Calculated properties

crystal & system & method & remark & vertical level for charge 0 → +1 above the VBM of monolayer MoS$_2$ [eV] & lattice relaxation energy following the vertical 0 → +1 transition [eV] & 1D configuration coordinate offset ΔQ, charge states +1/0 [amu^½ Å] \\
\hline
an O vacancy near the interface of amorphous Al2O3 on monolayer MoS2 & 1.5 Å into the amorphous Al2O3 from interface 1, at a site bonded to 3 Al & HSE06+D3(BJ) & one site in one model; one charge is only metastable; a charge may be bound only by the small cell; this method missed its lab check; includes rebonding & 0.72 & 1.51 & 8.3 \\